DFT results

r²SCAN gives LaAg₂Ga in Amm2 a nearest neighbours (Ga–Ga) of 2.64 Å, a nearest neighbours (Ag–Ga) of 2.72 Å and a nearest neighbours (La–Ag) of 3.11 Å.

r²SCAN gives Sr2Pt4AgZn3 in P-4m2 a nearest neighbours (Pt–Zn) of 2.48 Å, a nearest neighbours (Pt–Ag) of 2.68 Å and a nearest neighbours (Sr–Pt) of 3.21 Å.

r²SCAN gives SrLa₂Co in R3m a nearest neighbours (La–Co) of 2.77 Å and a nearest neighbours (Sr–Sr) of 4.12 Å.

r²SCAN+rVV10 gives Cs2NpPu2Se6 in C2/m a nearest neighbours (Np–Se) of 2.84 Å, a nearest neighbours (Pu–Se) of 2.92 Å and a nearest neighbours (Cs–Se) of 3.61 Å.